DFT results

formula	space group	system	theory	remark	shortest Ag-Ag distance (among the unstrained crystal's neighbours, at the highest stress) [Å]	longest Ag-Ag distance (among the unstrained crystal's neighbours, at the highest stress) [Å]
cubic Ag	Fm-3m	in tension along [111], other stresses relaxed	r2SCAN	past the first instability in r2SCAN	2.81	3.30